We ran r²SCAN+U on TlCuZrF7 (space group Cmcm) and found that its net magnetic moment is 0.00 μB/atom.